Simulation summary

1. Si(110) with one H on every top Si atom and 9.6 per nm² of further H added, recoil ejection of SiH3 from the surface, single 8.292 eV recoil event, entire SiH3 fragment knocked perpendicularly away from the surface, initially held by 1 Si–Si bond with its Si atom 2.44 Å lower than the highest atom, lateral cell area 1.25 nm², 0 K: r2SCAN molecular dynamics SiH3 center-of-mass kinetic energy along the surface normal at 53.9 fs 5.86 eV, SiH3 center-of-mass kinetic energy along the surface normal at 62.84 fs 5.21 eV, SiH3 center-of-mass kinetic energy along the surface normal at 71.94 fs 4.46 eV, SiH3 center-of-mass kinetic energy along the surface normal at 82.04 fs 3.66 eV, SiH3 center-of-mass kinetic energy along the surface normal at 92.64 fs 3.02 eV, SiH3 center-of-mass kinetic energy along the surface normal at 104.45 fs 2.54 eV